r2SCAN predicts that N on O's site next to Ta on Zr's site in monoclinic ZrO2 (P21/c) (charge 0, on the O site with 4 Zr at 2.15 to 2.27 Å) (remark: such values missed their lab check) has an initial-state O 1s binding-energy shift from the perfect crystal (mean over 2 atoms 2.2 Å from the defect's centre, the lower in value of 2 sorts there) of 0.09 eV, an initial-state O 1s binding-energy shift from the perfect crystal (one atom 2.2 Å from the defect's centre, the higher in value of 2 sorts there) of 0.23 eV, an initial-state O 1s binding-energy shift from the perfect crystal (one atom 2.6 Å from the defect's centre) of 0.33 eV, an initial-state O 1s binding-energy shift from the perfect crystal (one atom 2.7 Å from the defect's centre) of 0.19 eV, an initial-state O 1s binding-energy shift from the perfect crystal (one atom 3.1 Å from the defect's centre) of 0.05 eV and an initial-state O 1s binding-energy shift from the perfect crystal (one atom 3.2 Å from the defect's centre) of -0.01 eV.